Computed values

| Crystal | Space group | System | Theory | Peak p-type power factor (PF) [μW/(cm K²)] |
|---|---|---|---|---|
| Tm3Ag3Sb4 | I-43d, no. 220 | carriers: holes | a model fitted to full electron-phonon transport (PBEsol, on bands fitted to HSE06's) | 21 |
| TmAgGeTe3 | P3m1 | carriers: holes | a model fitted to full electron-phonon transport (PBEsol, on bands fitted to HSE06's) | 18 |
| Li4In3AlGe4 | P-43m, no. 215 | carriers: holes | a model fitted to full electron-phonon transport (PBEsol, on bands fitted to HSE06's, with spin-orbit coupling) | 58 |